First-principles data

bare molybdenum(110) versus amorphous SiO2, OH coverage 4.1 nm⁻², initial uptake of bis(tert-butylimido)bis(dimethylamido)molybdenum after the inhibitor acetylacetone (enol) (100 Pa; a layer with a one-molecule gap in each cell wherever it stays), precursor at 10 Pa
functional: transition-state theory on r2SCAN+rVV10 (no better than guessing on published processes)
remark: this method missed its lab check on sticking probabilities; first steps on ideal surfaces, not a film's selectivity; one patch of a glass that a learned potential made; the slab has a lower form; this approach missed its lab check on selectivity; uptake on Mo(110) may be too low; uptake on SiO2 may be too high
log10(R_Mo(110)/R_SiO2) for uptake at 150 °C: -19.9
log10(R_Mo(110)/R_SiO2) for uptake at 250 °C: -18.3